Computed values

Calculations on CsK3Li2Sb2 in Pm with r2SCAN yield an energy relative to the composition-weighted average of K2LiSb and Cs2LiSb in their Cmcm forms of 11.52 meV/atom.